Calculated properties

Crystal; Case; Functional; Remark; Cartesian force constant between the bond's two atoms (along the bond) [eV/Å²]; Share of the named motion in the band [%]
amorphous InGaZnO4 with 6.9 OH per nm²; "band of the antisymmetric Al-C stretch of CH3 bonded to Al (mixed with the skeletal bend at Al bonded to two C and two O; one mode per cell) at the reacting site before the step O-H* + O-AlMe2* → (O)2AlMe* + CH4 (earlier: AlMe3 monomer binds at O-H and loses Me as CH4), 1.2 nm² cell"; r²SCAN+rVV10; "one small patch, and a learned potential made the glass; noisy force constants"; 11.5; 60